Calculated properties

HSE06 gives Mg5CdZn2O8 (P4/mmm) (at 5 GPa) a computed smallest direct gap of 4.456 eV.
HSE06 gives GaAlO2 (R-3m) (remark: doubtful) a computed smallest direct gap of 1.112 eV.
HISS gives TiMnRhPb (F-43m) (remark: doubtful) a computed smallest direct gap of 1.669 eV.
HSE06+D3 predicts that Zr3S2Se4 (R3) (+1% uniaxial strain along [0001]) has a computed smallest direct gap of 1.915 eV, an energy relative to the unstrained cell of 0.080 meV/atom and a uniaxial stress, positive in tension of 0.206 GPa.
r2SCAN predicts that rock-salt GaN (Fm-3m) has a computed smallest direct gap of 3.336 eV. In experiments on GaN (hexagonal, P63mc), the band gap is 3.5 eV (0 K).
PBEsol predicts that B3 AlAs (+1.5% biaxial strain in the (110) plane, other dimensions held) has a computed smallest direct gap of 1.576 eV. Experiment gives unstrained AlAs (F-43m) a smallest direct gap of 3.02 eV (300 K).
DD-r2SCANH gives ferroelectric LiNbO3 a computed smallest direct gap of 5.788 eV. Measurements on LiNbO3 (R3c) find a smallest direct gap of 4.3 eV (single crystal, 298 K, direct transition).
HSE06 predicts that K2Ca2AsP (P-4m2) has a computed smallest direct gap of 2.069 eV.